First-principles data

Calculations on HgZnSe2 in Cm (+1.5% uniaxial strain along [11-20], other dimensions held) with PET-MAD-S 1.6 (machine-learned potential) yield a strain energy of 1.307 meV atom⁻¹ and an applied uniaxial stress (σ > 0 for tension) of 1.095 GPa.
Calculations on ZrRuFePb intermetallic in F$\bar{4}$3m, no. 216 with vdW-DF-C09 (remark: without LO-TO splitting) yield a highest-frequency Γ mode without LO–TO splitting of 208 cm⁻¹.
Calculations on Pt4Fe4Ga in I4/mmm with PBEsol+DMFT yield a calculated VBM–CBM gap of 0.00 eV.
With PBEsol, we obtain for nickel digermanide in C2/m, no. 12 (ε_[100] = -1.5%, uniaxial) a volume of 14.7 Å^3/atom.